DFT results

| Formula | Space group | Method | DOS within ~0.2 eV of EF [states/eV per atom] |
|---|---|---|---|
| orthorhombic MoNb4Ta | #65 | r2SCAN | 1.171 |
| orthorhombic ordered Sn0.25Si0.75 | #63 | LDA | 0.122 |